DFT results

compound & theory & remark & result \\
\hline
P-3m1 TiS$_{2}$ (0001) on a P4/nmm NaMgAs (001) substrate & r2SCAN+rVV10 & - & work of separation per unit area 0.648 J/m²; d$_{min}$ (film–substrate) 2.81 Å; interface dipole potential step ΔV 2.85 eV \\
C2/m CuAl (001) on a P4mm PbTiO$_{3}$ (100) substrate & r2SCAN+rVV10 & this method failed a lab check: work of separation & work of separation per unit area 2.09 J/m² \\
P-3m1 HfS$_{2}$ (0001) on an I4$_{1}$/amd CaCrO$_{4}$ (100) substrate & r2SCAN+rVV10 & - & work of separation per unit area 0.286 J/m²; d$_{min}$ (film–substrate) 2.95 Å; interface dipole potential step ΔV -0.197 eV \\
I4/mmm ZrH$_{2}$ (101) on a P4/mbm Hf$_{3}$Ge$_{2}$ (110) substrate, lattice match 3 & r2SCAN+rVV10 & - & work of separation per unit area 2.58 J/m²; d$_{min}$ (film–substrate) 2.00 Å; contact potential difference Φ(ZrH$_{2}$) − Φ(Hf$_{3}$Ge$_{2}$) -0.421 eV \\
P21/m Y2S3(10-1) on P-3m1 CaMg2Sb2(0001) & r2SCAN+rVV10 & - & work of separation per unit area 0.697 J/m²; d$_{min}$ (film–substrate) 2.40 Å; interface dipole potential step ΔV 0.257 eV \\
Pm-3m NdCd (110) on a P2$_{1}$3 FeSi (110) substrate & r2SCAN+rVV10 & this method failed a lab check: work of separation & work of separation per unit area 2.94 J/m² \\
Pnma IrGe(001) on P42/nmc HfO2(001) & r2SCAN+rVV10 & this method failed a lab check: work of separation & work of separation per unit area 0.863 J/m² \\
P-3m1 La$_{2}$O$_{3}$ (01-11) on a P6$_{3}$mc MgTe (10-10) substrate & r2SCAN+rVV10 & - & work of separation per unit area 0.768 J/m²; d$_{min}$ (film–substrate) 1.93 Å; interface dipole potential step ΔV -1.72 eV \\
Pnma CaTiO$_{3}$ (001) on a Pnma LaGaO$_{3}$ (001) substrate & r2SCAN+rVV10 & - & work of separation per unit area 3.00 J/m²; d$_{min}$ (film–substrate) 1.96 Å; interface dipole potential step ΔV -0.336 eV \\
Pnma SrTa2O6(100) on P-4m2 AlInP2(100) [zincblende (110)] & r2SCAN+rVV10 & - & work of separation per unit area 1.42 J/m²; d$_{min}$ (film–substrate) 1.84 Å; interface dipole potential step ΔV -2.03 eV \\
W (110) on top of ZrC (001) (rock salt structure) & r2SCAN+rVV10 & - & interface separation energy 3.67 J/m²; metal–substrate work of adhesion W$_{a}$ (not exceeding 2σ_metal) 3.67 J/m²; Young–Dupré contact angle 93.5 deg; interface spacing 1.63 Å \\
I4mm BaSrTi2O6(110) [perovskite (100)] on Pm-3m CsCl(110), fit 3 & r2SCAN+rVV10 & - & work of separation per unit area 0.611 J/m²; d$_{min}$ (film–substrate) 2.69 Å; interface dipole potential step ΔV 1.40 eV \\
I4/mmm Gd$_{2}$BiO$_{2}$ (001) on a Fm-3m TiC (100) substrate, lattice match 2 & r2SCAN+rVV10 & - & work of separation per unit area 2.24 J/m²; d$_{min}$ (film–substrate) 2.58 Å; contact potential difference Φ(Gd$_{2}$BiO$_{2}$) − Φ(TiC) -0.724 eV \\
C2/c BiO$_{2}$ (100) on a Pmc2$_{1}$ InGaN$_{2}$ (010) [wurtzite (10-10)] substrate & r2SCAN+rVV10 & - & work of separation per unit area 1.06 J/m²; d$_{min}$ (film–substrate) 2.18 Å; interface dipole potential step ΔV -0.939 eV \\
R-3m RbNdSe$_{2}$ (10-14) on an I-42d CuGaS$_{2}$ (101) substrate & r2SCAN+rVV10 & - & work of separation per unit area 0.644 J/m²; d$_{min}$ (film–substrate) 2.33 Å; interface dipole potential step ΔV -1.30 eV \\
P4$_{2}$/mnm ZnF$_{2}$ (101) on a P2$_{1}$/c Bi$_{2}$O$_{3}$ (010) substrate & r2SCAN+rVV10 & - & work of separation per unit area 0.724 J/m²; d$_{min}$ (film–substrate) 1.89 Å; interface dipole potential step ΔV 0.964 eV \\